Simulation summary

* KAlF4 [P21/m]: r²SCAN elastic stiffness C46 0.5 GPa